First-principles data

Within HISS, O vacancy with added N near the amorphous Al₂O₃/amorphous InGaZn₄O₇ interface (d_int = 1.0 Å (in a-InGaZn₄O₇, from interface #1)) (remark: one site in one model; includes a wider rearrangement of the stack; the same calculation in HSE06 missed its lab check) is found to have a (+3/+2) charge transition level above the a-InGaZn₄O₇ VBM of 1.34 eV, a (+2/0) charge transition level above the a-InGaZn₄O₇ VBM of 1.85 eV and a (+2/-1) charge transition level above the a-InGaZn₄O₇ VBM of 1.83 eV. V_O defect in the interface region of a-HfO₂ on a-InGaZn₄O₇ (d_int = 0.9 Å (in a-InGaZn₄O₇, from interface #2)) was studied in TASK (remark: one site in one model; the same calculation in HSE06 missed its lab check), where its (+1/0) charge transition level above the a-InGaZn₄O₇ VBM equals 1.03 eV.